We ran AM05 on C15 ZrV2 and found that its density of electronic states g(E) within roughly 0.2 eV on either side of the Fermi level is 2.099 states/eV per atom.

We ran DFT (PBE) on Mo2AlC MAX phase and found that its density of electronic states g(E) within roughly 0.2 eV on either side of the Fermi level is 0.512 states/eV per atom.

When V3Pb (space group P63/mmc) (+1% isotropic strain within the (0001) plane) is calculated with DFT (PBEsol), the density of electronic states g(E) within roughly 0.2 eV on either side of the Fermi level is 1.314 states/eV per atom, the energy relative to the unstrained structure is 1.962 meV per atom and the direction-averaged in-plane stress σ_ip (positive for tension) is 2.139 GPa.

When hcp rhenium (space group P63/mmc) (-0.75% isotropic strain within the (0001) plane) is calculated with DFT-LDA, the density of electronic states g(E) within roughly 0.2 eV on either side of the Fermi level is 0.745 states/eV per atom, the energy relative to the unstrained structure is 4.473 meV per atom and the direction-averaged in-plane stress σ_ip (positive for tension) is -6.370 GPa.